Calculations on a neutral Ta antisite on the Ti site in Ta2TiZrN4 in Pmm2 (32-site supercell, all Δμ = 0 relative to the elemental phases) with r2SCAN+SOC (remark: doubtful: it includes the strain energy of another functional's geometry) yield a ΔE_f of 1.2 eV.